Calculated properties

| compound | symmetry | system | functional | remark | result |
|---|---|---|---|---|---|
| RhSi | Pnma | dissolved Ru, rich limits set by the pure elements or spontaneous vacancies, ignoring other compounds | DFT-r2SCAN | this method missed its lab check | equilibrium activation energy of diffusion by Rh vacancies, from its most stable site (Rh-rich) 5.75 eV; equilibrium activation energy of diffusion by Rh vacancies, from its most stable site (Si-rich) 4.06 eV |
| rhodium aluminide | Pm-3m | V impurity, rich limits from the elemental reference phases or the onset of spontaneous vacancy formation, neglecting secondary compound phases | PBEsol on r2SCAN geometries | the same calculation in r2SCAN missed its lab check; this route is in doubt | equilibrium activation energy of diffusion by Rh vacancies, from its most stable site (Rh-rich) 7.82 eV; equilibrium activation energy of diffusion by Rh vacancies, from its most stable site (Al-rich) 3.49 eV |